Simulation summary

| Compound | Space group | System | Functional | Remark | Result |
|---|---|---|---|---|---|
| gas-phase ion-pair formation e⁻ + AlEt2Cl → AlEt2⁺ + Cl⁻ + e⁻ | - | - | PBE0-D3(BJ)//ωB97X-D3(BJ) | not checked against measurements | thermochemical threshold energy at 0 K 7.70 eV |
| wz-AlN:Zn,Zr with 8.33% Zn and 8.33% Zr as percentages of all cation sites | - | (0001) film, 0% epitaxial strain, one Al$_{40}$Zn$_{4}$Zr$_{4}$N$_{48}$ SQS supercell | DFT (LDA) | not checked against measurements | static permittivity perpendicular to c (at fixed strain) 9.18; static permittivity along c (at fixed strain) 12.23 |
| reaction Ti(N(CH3)2)2(NH2)* + H* → Ti(N(CH3)2)(NH2)* + HN(CH3)2* on N/Ti-terminated TiN(100) | - | - | rev-vdW-DF2 | this method missed its lab check; the saddle is only one stage's, and another may be higher; DFT didn't follow the whole path | activation barrier from the separately adsorbed reactants 1.26 eV |
| gas-phase dissociative electron attachment e⁻ + Ti(vinyl)(OMe)3 → Ti(OMe)3 + C2H3⁻ | - | - | B2GP-PLYP-D3(BJ)//ωB97X-D3(BJ) | not checked against measurements | thermochemical threshold energy at 0 K 2.28 eV |
| Si-I | - | substitutional antimony (Sb$_{Si}$), charge state +1, free-carrier scattering neglected | PBEsol (partly with r2SCAN force constants) + T-matrix and Boltzmann transport | the same calculation in r2SCAN missed its lab check on dopants that give free carriers | lattice thermal conductivity at 300 K (1e17 defects/cm³) 131 W/(m K); lattice thermal conductivity at 300 K (1e18 defects/cm³) 126 W/(m K); lattice thermal conductivity at 300 K (1e19 defects/cm³) 107 W/(m K); lattice thermal conductivity at 300 K (1e20 defects/cm³) 63.7 W/(m K); lattice thermal conductivity at 300 K (1e21 defects/cm³) 22.9 W/(m K) |
| gas-phase reaction Al(CH3CH(CH2)CH3)I2 → Al(CH3)I2 + CH3CHCH2 | - | - | r2SCAN-D4//PBE0-D3(BJ) | the same calculation in ωB97M-V missed its lab check on main-group barriers | activation enthalpy at 298 K (one step) 131.6 kJ/mol |
| isolated neutral P–W atom pair | - | energetically most favorable electronic state identified | scalar-relativistic r2SCAN | - | energy of the next electron configuration found above the lowest (0.35 Å apart) 0.29 eV; energy of the next electron configuration found above the lowest (0.4 Å apart) 1 eV; energy of the next electron configuration found above the lowest (0.8 Å apart) 0.99 eV; energy of the next electron configuration found above the lowest (1 Å apart) 0.63 eV; energy of the next electron configuration found above the lowest (1.1 Å apart) 0.49 eV; energy of the next electron configuration found above the lowest (1.2 Å apart) 0.02 eV |
| the reaction CHC(O)O* → CO2* + CH* on Cu(111) | - | - | harmonic transition-state theory on r2SCAN+rVV10//rev-vdW-DF2 | the same calculation in rev-vdW-DF2 missed its lab check on barriers | log10 of the forward rate constant in s⁻¹ (200 °C) 4.5; log10 of the forward rate constant in s⁻¹ (300 °C) 6.1; log10 of the forward rate constant in s⁻¹ (400 °C) 7.2; log10 of the backward rate constant in s⁻¹ (300 °C, per site at unit coverages) 6.0 |
| Si$_{2}$H$_{6}$ on hydroxylated α-Al$_{2}$O$_{3}$(0001) with 15.3 bridging OH per nm² | - | molecularly adsorbed at 0.73 per nm² | r2SCAN+rVV10 | - | shortest nonbonded distance from adsorbate H to surface H 1.99 Å; largest change in Si-Si bond length on adsorption 0.006 Å; largest change in Si-H bond length on adsorption 0.003 Å |
| amorphous 3:1:2 indium-gallium-zinc oxide | - | Zn atom (bonded to 4 O at 1.93 to 2.00 Å), pristine, quenched model 1 | LAK on r2SCAN geometries | such values missed their lab check; a learned potential made the glass | quadrupole coupling C_Q of ⁶⁷Zn 22.1 MHz |
| amorphous Ga2O3 | - | O atom (bonded to 3 Ga; 3.72 Å from the defect) at interstitial H (charge -1; as H on metal; nearest metals Ga at 1.6 Å, Ga at 2.8 Å, Ga at 2.9 Å, Ga at 3.0 Å and Ga at 3.2 Å) | LAK on r2SCAN geometries | such values missed their lab check; a learned potential made the glass; usually not the lowest form at this charge | quadrupole coupling C_Q of ¹⁷O 5.34 MHz |
| amorphous 1:3:6 indium-gallium-zinc oxide | - | In atom (neighbours O at 2.03, 2.14, 2.34 and 2.59 Å; H at 1.73 Å; nearest metal Zn at 3.16 Å; 1.73 Å from the defect) at an O vacancy holding one H (charge -1; as H on metal; the missing O was bonded to 1 In and 2 Zn; nearest metals Zn at 1.8 Å, In at 2.1 Å, Zn at 2.8 Å, Zn at 2.8 Å and Zn at 3.0 Å) | r2SCAN ΔSCF | not checked against measurements; a learned potential made the glass; it may ionize in a larger cell; metals trap two of the electrons, and in HSE06 such forms are almost never as stable as charge +1; without the cell's charged background, about 0.2 eV higher per unit of positive charge | core-level In 3d binding-energy shift (relative to its element's mean in the defect-free film) 0.04 eV |
| coherent Ir film on TiN(111) whose next N plane is entirely O | - | - | DFT-PBEsol | the same calculation in r2SCAN+rVV10 missed its lab check on wetting; an idealized termination | energy per atom to add monolayer 1 from the unstrained bulk metal (negative if it wets) 3.00 eV; energy per atom to add monolayer 2 from the unstrained bulk metal 0.04 eV; energy per atom to add monolayer 3 from the unstrained bulk metal 0.35 eV; change in surface energy from the first monolayer, against the bulk metal 6.21 J/m²; binding energy per atom of the first monolayer against free atoms (positive if bound) 5.38 eV |
| gaseous FeOBr2⁺ | - | sextet, rearranged, cation of: dibromooxoiron | ωB97X-D3(BJ) | - | lowest Hirshfeld spin population on one Br atom 0.23; highest Hirshfeld spin population on one Br atom 0.42 |
| the reaction Co(Me-amd)2* + H* → Co(Me-amd)* + HMe-amd* on Co/Si-terminated CoSi(100) | - | HMe-amd: N,N'-dimethylacetamidine, Me-amd: N,N'-dimethylacetamidinate | rev-vdW-DF2 | this method missed its lab check; the barrier may be too low, as DFT didn't follow the whole path; the barrier may be far too high, as the path may not begin at the reactant's lowest pose | activation barrier from the separately adsorbed reactants 1.28 eV |
| surface-bound CH$_{3}$ on the Ni-terminated (100) plane of delta-phase Ni$_{2}$Si (unit-cell axes b < a < c) | - | cell cross-section 1.05 nm^2 | optB88-vdW//rev-vdW-DF2 | not checked against measurements; the surface itself rearranges | mean adsorption energy per adsorbate (negative if bound) (11.5 per nm²) -1.43 eV |
| the gas-phase dissociation SnCl4(NMe3) → SnCl4 + NMe3 | - | - | ωB97M-V//ωB97X-D3(BJ) | not checked against measurements | bond dissociation energy at 0 K 0.80 eV |
| amorphous indium zinc oxide with an atomic In:Zn ratio of 5:1 | - | O atom (bonded to 4 In; 3.35 Å from the defect) (the lower in coupling of 2 such) at an O vacancy holding one H (charge -1; as H on metal; the missing O was bonded to 3 In; nearest metals In at 1.9 Å, In at 2.0 Å, In at 2.4 Å, In at 2.7 Å and Zn at 4.0 Å) | HSE06 on r2SCAN geometries | such values missed their lab check; a learned potential made the glass; the structure isn't a minimum in HSE06; it may ionize in a larger cell; metals trap two of the electrons, and in HSE06 such forms are almost never as stable as charge +1 | quadrupole coupling C_Q of ¹⁷O 1.38 MHz |
| ZrF$_{4}$(100) in the β phase | - | top Zr atom (originally bonded to 6 F) carrying 1 HCOO (the surface has 1 F fewer), 1.54 nm^2 surface supercell | r2SCAN+rVV10 | - | Bader charge of the Zr atom 2.89 e; total Bader charge of the ligands -0.65 e; outward displacement of the Zr atom 0.01 Å; length of the Zr atom's shortest bond to the surface 2.09 Å; number of the Zr atom's remaining bonds to the surface 5 |
| gas-phase electron-impact dissociative ionization e + YI$_{3}$ → YI$_{2}$⁺ + I + 2e | - | - | B2GP-PLYP-D3(BJ)//ωB97X-D3(BJ) | not checked against measurements | thermochemical threshold energy at 0 K 10.29 eV |
| rutile-type TiO$_{2}$ with 2 substitutional Al on the Ti sublattice and 1 vacancy on the O sublattice per 16-formula-unit cell | - | most stable configuration found, (100)-oriented film, +1% in-plane biaxial strain, P1 symmetry, axes of the ideal rutile cell | DFT-PBEsol | the same calculation in PBEsol on the r2SCAN+rVV10 structure missed its lab check; the rutile cell can't hold a distortion that may lower it | optical permittivity along a 6.09; optical permittivity along b 6.22; optical permittivity along c 7.42 |
| amorphous 1:1:2 indium-gallium-zinc oxide | - | H atom (of a hydroxyl; nearest O at 0.986 and 1.91 Å; its O has In at 2.08 Å (which has 5 O), In at 2.28 Å (4 O), Zn at 2.29 Å (5 O)) at interstitial H (charge -1; as a hydroxyl; nearest metals Zn at 2.3 Å, In at 2.5 Å, In at 2.8 Å, Zn at 2.8 Å and Ga at 3.1 Å) | DFT-r2SCAN | such values missed their lab check, which had only other elements; a learned potential made the glass; it may ionize in a larger cell; metals trap two of the electrons, and in HSE06 such forms are almost never as stable as charge +1; includes a lasting rearrangement of the glass | quadrupole coupling C_Q of ²H 0.235 MHz; field-gradient asymmetry η 0.06 |
| O vacancy close to the interface between SiO$_{2}$ and 4H-SiC(11$\bar{2}$0) | - | distance to interface 2 = 1.7 Å, in a-SiO$_{2}$, Si coordination number 2 | DFT-HSE06 | one site in one model; a metastable level; the defect moves or rebonds away from this site; this method missed its lab check; includes rebonding | vertical level above valence band of 4H-SiC (charge +1 to 0) 2.91 eV; relaxation energy after the vertical transition (charge +1 to 0) 1.87 eV; mass-weighted displacement ΔQ between the charge states (+1/0) 7.8 amu^½ Å |
| bare Ru(0001) surface | - | surface Ru atom (bonded to 9 Ru, and to O of the adsorbate; level with the adsorbate-free surface's top heavy atom) beside intact adsorbed MeCHO, θ = 0.99 nm⁻² | r2SCAN on r2SCAN+rVV10 geometries | at best metastable, as a reacted form is lower | Bader charge of Ru (ground state) 0.15 e; Bader charge of Ru (with the core hole, counting its charge) -0.14 e |
| Zn-Ti codoped zincblende GaN with 8.33% and 8.33% of the cations replaced, respectively | - | σ = 0, single SQS configuration, Ga$_{40}$Zn$_{4}$Ti$_{4}$N$_{48}$ | DFT-r2SCAN | not checked against measurements | lattice constant a 4.515 Å |
| the reaction CH3CHCH3* → CH3CCH3* + H* on Ni/Si-terminated NiSi(111) | - | - | harmonic transition-state theory on RPBE//rev-vdW-DF2 | the barrier may be too low, as DFT didn't follow the whole path | log10 of the forward rate constant in s⁻¹ (200 °C) -1.9; log10 of the forward rate constant in s⁻¹ (300 °C) 0.7; log10 of the forward rate constant in s⁻¹ (400 °C) 2.5; log10 of the backward rate constant in s⁻¹ (300 °C, per site at unit coverages) 5.4 |
| GaInO$_{4}$Zn | R3m, no. 160 | vanadium substituting for indium, ordered model, q = +2, n$_{def}$ = 1×10²⁰ cm⁻³, without phonon-carrier scattering | PBEsol (partly with r2SCAN force constants) + T-matrix and Boltzmann transport | the same calculation in r2SCAN missed its lab check on dopants that give free carriers; the defect's scattering is probably a little low; the change in the bonds probably reaches beyond the atoms calculated; the real, disordered material conducts heat much less well | lattice thermal conductivity at 300 K (perpendicular to c) 18.4 W/(m K); lattice thermal conductivity at 300 K (along c) 15.0 W/(m K) |
| clean (0001) surface of β-Si$_{3}$N$_{4}$ | - | O atom (in O2; bonded to O, and to Si of the surface) of reacted O3 (split into O (on Si) and O2 (on N and Si)), θ = 0.67 nm⁻² | r2SCAN on r2SCAN+rVV10 geometries | the surface is metastable, as it has a lower form; other products may be lower; less sure, as electrons probably drifted into a level that the hole pulls down | Bader charge of O (with the core hole, counting its charge) -0.60 e; adsorbate's gain of Bader electrons with the core hole (which overstates the charge transfer) 0.71 |
| C-type O$_{3}$Y$_{2}$ | - | zinc at an interstitial site (Zn$_{i}$) | DD-RSH-CAM | - | distance from the Zn atom to its nearest neighbour, O (charge +2) 1.90 Å; distance from the Zn atom to its nearest neighbour, O (charge 0) 2.13 Å; distance from the Zn atom to its nearest neighbour, O (charge -1) 1.98 Å |
| reaction Rh(acac)2* + O* → Rh(acac)* + CH3C(O)2CHC(CH3)O* on Rh(111) | - | acac: acetylacetonate | harmonic transition-state theory on rev-vdW-DF2 | this method missed its lab check on barriers; close to its periodic image, so may depend on the cell's size; DFT didn't follow the whole path | log10 of the forward rate constant in s⁻¹ (200 °C, per site at unit coverages) -9.0; log10 of the forward rate constant in s⁻¹ (300 °C, per site at unit coverages) -4.8; log10 of the forward rate constant in s⁻¹ (400 °C, per site at unit coverages) -1.8; log10 of the backward rate constant in s⁻¹ (300 °C, per site at unit coverages) 7.9 |
| isolated neutral Al–Se atom pair | - | lowest state found, referenced to the free atoms | scalar-relativistic r2SCAN | not checked against measurements | interaction energy (2 Å apart) -3.729 eV |
| amorphous 1:3:2 indium-gallium-zinc oxide | - | O atom (bonded to 4 Zn; 2.37 Å from the defect) at an O vacancy holding one H (charge -1; as H on metal; the missing O was bonded to 1 In, 1 Ga and 2 Zn; nearest metals Zn at 1.4 Å, Ga at 1.6 Å, Zn at 2.3 Å, In at 2.4 Å and Ga at 3.4 Å) | LAK on r2SCAN geometries | such values missed their lab check; a learned potential made the glass; it may ionize in a larger cell; metals trap two of the electrons, and in HSE06 such forms are almost never as stable as charge +1; the sign means little, as η is near 1 | quadrupole coupling C_Q of ¹⁷O -2.77 MHz |